{"compound": "MoBr3", "space_group": "P63/mcm", "method": "r²SCAN+U+rVV10", "nearest neighbours (Mo–Br) [Å]": 2.62}